Simulation summary

single aluminum vacancy near the interface of fully strained Al0.5Ga0.5N on (0001)-oriented GaN, depth 4.1 Å in Al0.5Ga0.5N from interface 1, GaN Ga-face (0001) contacting Al0.5Ga0.5N, bonded to 4 N / HSE06 (remark: one site in one model; the defect moves or rebonds away from this site; a broken-symmetry spin state; this method missed its lab check) / effective correlation energy U (negative for negative-U behavior), charge state +1 -0.08 eV
a Si vacancy near the interface of Si3N4 on Si(001), 9.3 Å into the Si from interface 1, at a site bonded to 4 Si / TASK (remark: one site in one model; a nearby site is lower; a lower state of another sort isn't counted; the same calculation in HSE06 missed its lab check) / effective correlation energy U (negative for negative-U behavior), charge state +1 0.35 eV